Simulation summary

When N-site C in Re2N (space group P63/mmc) (1 in 8) is calculated with DFT (PBEsol), the substitution energy is -0.10 eV.
When Pt-site Pd in platinum dialuminide (space group I4/mmm) (under +1% of biaxial strain in the (001) plane, 1 in 8) is calculated with DFT (PBEsol), the substitution energy is 0.80 eV.
We ran MACE-MPA-0 (machine-learned potential) on C-site N (next to 3 Si and 1 W) in WSiC2 (space group P3m1) (1 in 18) and found that its substitution energy is -1.57 eV.
When Si-site Ge in fluorite-type cobalt disilicide (1 in 16) is calculated with PET-OMat-S (machine-learned potential), the substitution energy is 0.64 eV.
We ran DFT (PBE) on Si substituting for As in SrZn2As2 (space group P-3m1) (1 in 12) (remark: doubtful) and found that its substitution energy is 1.52 eV.
When N substituting for O (6-fold site) in tetragonal SrHfO3 (space group I4/mcm) (1 in 18) is calculated with SevenNet-0 (machine-learned potential), the substitution energy is 4.94 eV.
We ran PET-OMat-S (machine-learned potential) on Ni-site Fe in Ni2LaGe2 (space group I4/mmm) (1 in 10) and found that its substitution energy is 0.61 eV.
When Rb-site Ba in RbCs3F4 (space group Pm-3m) (1 in 4) is calculated with DFT (PBEsol), the substitution energy is 0.22 eV.
We ran SCAN on Ga-site Cu in GaV6Si (space group Pm-3) (1 in 4) (remark: doubtful: it includes the strain energy of another functional's geometry) and found that its substitution energy is 1.15 eV.
We ran PET-MAD-S 1.6 (machine-learned potential) on Y-site Hf (site 1 of 2) in AlSc2Y2N5 (space group R3m) (1 in 6) and found that its substitution energy is -0.99 eV.
We ran PET-OMat-S (machine-learned potential) on Ga-site Ge in zinc blende gallium phosphide (1 in 16) and found that its substitution energy is 1.02 eV.
When Li-site Zn in Al2LiNaO4 (space group Pc) (1 in 4) is calculated with PBE+D3 (remark: doubtful: it includes the strain energy of another functional's geometry), the substitution energy is 3.60 eV.